tetragonal Hf<sub>2</sub>WPd (space group No. 123), uniaxially strained by +1.5% along [110] by PBEsol → lowest optical phonon at the zone centre (negative if imaginary) 90.71 cm⁻¹
rhombohedral CdHgZn<sub>3</sub>S<sub>5</sub> (space group No. 160) by PBEsol → lowest optical phonon at the zone centre (negative if imaginary) 25.62 cm⁻¹
tetragonal TiVSi (space group No. 129), uniaxially strained by +2% along [100] by HSE06 → lowest optical phonon at the zone centre (negative if imaginary) 170.9 cm⁻¹
tetragonal CuIn<sub>4</sub>AlTe<sub>8</sub> (space group No. 111) by r2SCAN → lowest optical phonon at the zone centre (negative if imaginary) 36.38 cm⁻¹, mean lattice thermal conductivity at 300 K 2.837 W/(m K), lattice thermal conductivity across the c axis at 300 K 2.835 W/(m K), mean lattice thermal conductivity at 300 K with a single isotope of each element 2.862 W/(m K)
Mg2InSbO6 (space group R3) by PET-OMat-S (machine-learned potential) → lowest optical phonon at the zone centre (negative if imaginary) 156.7 cm⁻¹
tetragonal TaAlC<sub>2</sub> (space group No. 123), with the lattice vectors of HfAlC<sub>2</sub> by HSE06 → lowest optical phonon at the zone centre (negative if imaginary) -155.8 cm⁻¹
trigonal LiRuF<sub>6</sub> (space group No. 149), +3% (11-20) biaxial strain by r2SCAN → lowest optical phonon at the zone centre (negative if imaginary) 114.8 cm⁻¹
TiPtS2Se2 (space group Cm) by rev-vdW-DF2 → lowest optical phonon at the zone centre (negative if imaginary) 92.04 cm⁻¹, mean lattice thermal conductivity at 300 K 10.45 W/(m K), mean lattice thermal conductivity at 300 K with a single isotope of each element 10.66 W/(m K)
tetragonal ScMn<sub>2</sub>Si<sub>2</sub> (space group No. 139) by MACE-MPA-0 (machine-learned potential) → lowest optical phonon at the zone centre (negative if imaginary) 155.0 cm⁻¹
orthorhombic V<sub>6</sub>AlGe (space group No. 38) by PET-OMat-S (machine-learned potential) → lowest optical phonon at the zone centre (negative if imaginary) 93.86 cm⁻¹
NiAs-type BaO (space group No. 194) by rigid-ion Morse (force field) → lowest optical phonon at the zone centre (negative if imaginary) 85.12 cm⁻¹
L12 Au<sub>3</sub>Ni by optB86b-vdW → lowest optical phonon at the zone centre (negative if imaginary) 87.32 cm⁻¹